DFT results

We ran DD-PBE0 on HSE06 geometries on a substitutional technetium impurity at the aluminum site (TcAl) in aluminium nitride (AlN) (charge -1, spin 5/2, about C3v symmetry, nucleus: Al with 4 N at 1.85 to 1.90 Å, 3.07 Å from the atom with the most spin, mean of 3 alike) and found that its quadrupole coupling eQVzz/h of ²⁷Al is -3.85 MHz and its net spin on the atom (in its Voronoi cell) is 0.022 electrons. When a substitutional manganese impurity at the aluminum site (MnAl) in alpha-aluminium oxide (R-3c) (charge 0, spin 2, about C1 symmetry, nucleus: Al with 6 O at 1.85 to 1.97 Å, 2.81 Å from the atom with the most spin) is calculated with PBEsol on HSE06 geometries (remark: the sign means little, as η is near 1), the quadrupole coupling eQVzz/h of ²⁷Al is 1.69 MHz.